Computed values

Crystal	Space group	Case	Method	Remark	Result
tetragonal La2Au2Ga	P4/mbm, #127	-	PBEsol	-	compression modulus 76 GPa
tetragonal Ag2ZnSiTe4	I-42m, #121	Sb_Si, 1 in 5	r2SCAN+D3(BJ)	doubtful: it includes the strain energy of another functional's geometry	substitution energy 0.7 eV